When a sheet of STeW (isotropic in-plane strain of -1%) is calculated with DFT (PBE), the mean NN distance is 2.531 angstrom, the vertical distance between the top and bottom atoms is 3.420 angstrom, the shortest W–neighbor distance in the first coordination shell is 2.436 angstrom and the longest W bond length in the first coordination shell is 2.723 angstrom.

When Ir8NbTa3 (#156) (at the lattice parameters of Ta3NbCo8) is calculated with DFT (PBEsol), the mean NN distance is 2.442 angstrom and the average of the 6 shortest interatomic distances from the Ir site is 2.357 angstrom.